Simulation summary

1. Al2As4In4NSb [Pm, no. 6], +0.5% [100] uniaxial strain: r2SCAN meta-GGA longest distance from N to its first shell of neighbours 2.336 Å, mean transverse strain -0.137 %